DFT results

## MnBrF (space group #59)
r2SCAN meta-GGA results
bulk modulus B: 19 GPa

## AgCuTiTe3 (space group #12)
r2SCAN meta-GGA results
formation energy: -0.45 eV atom⁻¹

## ZnBeSe2 (space group #122)
r2SCAN meta-GGA results
lattice thermal conductivity κ_a at 300 K from r2SCAN BTE calculations: 17.70 W/m·K
component of the lattice thermal conductivity tensor along b at 300 K (DFT-r2SCAN, BTE): 17.70 W/m·K
lattice thermal conductivity along the c axis at 300 K (BTE, r2SCAN): 18.07 W/m·K
phonon mean-free-path at a normalised accumulated thermal conductivity of 0.5 at 300 K (Peierls–Boltzmann equation, r²SCAN): 167.8 nm
isotropic average of the lattice thermal conductivity tensor at 300 K without isotopic disorder (phonon Boltzmann equation, r2SCAN meta-GGA): 19.09 W/m·K
proportion of heat-carrying phonon scattering due to four-phonon interactions in an r2SCAN BTE calculation at 300 K: 7.9 %

## AgGa5Te8 (space group #111)
HSE06 hybrid DFT results
calculated VBM–CBM gap: 1.02 eV

## Li8TiO6 (space group #185)
r2SCAN meta-GGA results
formation energy: -2.33 eV atom⁻¹

## C40 niobium disilicide
r2SCAN meta-GGA results
r2SCAN superconducting coherence length in the clean limit: 2121 nm
r2SCAN London penetration depth λ_L in the clean limit: 66 nm
λ⟨ω²⟩ (r2SCAN): 365 meV²
logarithmic average phonon frequency ω_log: 28.5 meV

## sodium dihydrogen phosphide (space group #15)
AMSET without the carriers' screening of phonons (r²SCAN's bands fitted to HSE06's, with spin-orbit coupling) results
fraction of hole scattering due to polar phonons in the pure crystal at 900 K: 97 %
AMSET peak σS² along the most favorable axis divided by σS² along the least favorable axis at equal p-type doping and 900 K: 5.2
maximum p-type power factor along the best axis at 900 K from AMSET: 10.5 μW/(cm K²)
AMSET electrical conductivity at 900 K for a hole concentration of 10¹⁹ cm⁻³: 2 S/cm
AMSET carrier mobility at a p-type doping level of 10¹⁹ cm⁻³ and T = 900 K: 2 cm²/(V s)

## AgZn2AlSe4 (space group I-42m)
TASK results
calculated difference between the minimum direct gap and the fundamental gap with the TASK functional: 0.00 eV